First-principles data

Calculations on CdHg5Te6 (space group P31m) with optB86b-vdW (remark: doubtful: it includes the strain energy of another functional's geometry) yield a mixing energy relative to CdTe and HgTe in the P63mc structure of 2.012 meV/atom.